According to HSE06, LaInZnSe3 (space group P21/m) has a mean electron effective mass of 0.30 electron masses.

According to HSE06, CaBa₂B₂S₆ (space group C2/m) has a mean distance from S to its nearest neighbour of 1.812 Å.

At the WC level, Zn₂CdBe₃Te₆ (space group P3m1) shows a calculated widest gap near the Fermi level of 1.228 eV and a calculated gap between filled and empty levels of 1.228 eV.

At the B1WC level, substitutional Lu on the Zr site in zircon-type ZrSiO₄ (1 of 8 replaced) shows a calculated widest gap near the Fermi level of 5.856 eV and a calculated gap between filled and empty levels of 0.000 eV. Experiment gives undoped ZrSiO4 (body-centred tetragonal, I41/amd) a band gap of 6.5 eV (approximate).

According to HSE06, SrCuCrS3 (space group P21/m) has a calculated widest gap near the Fermi level of 1.308 eV, a calculated gap between filled and empty levels of 1.308 eV and a largest spin moment on one atom of 2.993 μB.

According to HSE06, Bi₂O₂Se (space group I4/mmm) has a calculated widest gap near the Fermi level of 1.086 eV and a calculated gap between filled and empty levels of 1.086 eV.

According to LDA, the (010) Al₄CoTi surface (space group Amm2) (t_film = 7.8 Å) has a density of states within about 0.2 eV of the Fermi level of 0.651 states/eV per atom.

According to SevenNet-0 (machine-learned potential), AgPd₂RhSc₄ (space group R3̄m) has a shear modulus (Hill average) of 9.71 GPa, a Young's modulus (Hill average) of 28.24 GPa, an elastic constant C11 of 127.2 GPa, an elastic constant C12 of 100.9 GPa, an elastic constant C13 of 87.95 GPa and an elastic constant C33 of 114.7 GPa.

According to r2SCAN, substitutional Pd on the Cu site (site 2 of 2) in GaCu₃La₂ (space group Fmmm) (Pd doping level: 5.56%) has a lattice constant a of 7.942 Å, a lattice constant b of 8.656 Å, a lattice constant c of 15.13 Å, a mean distance from the doped site to its 3 nearest neighbours of 2.584 Å and a change in volume per atom of 0.198 %.

According to rVV10, substitutional Sn on the As site in ordered GaP₀.₅As₀.₂₅Sb₀.₂₅ (space group Pm) (1 of 4 replaced) (remark: doubtful: it includes the strain energy of another functional's geometry) has a substitution energy of 1.1 eV.

At the r2SCAN level, Mg substituting for In (4-fold site) in Ni3In7 (space group Im-3m) (1 in 28) shows a substitution energy of 0.0 eV.

According to PBEsol+DMFT, Co₄NbZr (space group F4̄3m) has a largest lasting moment of a d shell in the paramagnet of 0.280 μB and a largest instantaneous moment of a d shell of 1.780 μB.

According to r2SCAN, the (100) Pt₂FeTa surface (space group I4/mmm) (t_film = 3.8 Å) (remark: doubtful) has a work function of 4.9 eV.

According to HSE06, a neutral Se vacancy defect (site 2 of 3) in TlAsSe₃ (space group P2₁) (relative to the pure elements, supercell of 40 atoms) (remark: doubtful: it includes the strain energy of another functional's geometry) has a formation energy of 0.4 eV.

At the BEEF-vdW level, substitutional S on the Se site (site 2 of 2) in 4Hb-TaSe₂ (1 of 32 replaced) (remark: doubtful: it includes the strain energy of another functional's geometry) shows a substitution energy of -0.6 eV.

According to r2SCAN, SnCd₂S₂Se (space group P3m1) has a lattice constant a of 3.998 Å and a lattice constant c of 9.780 Å.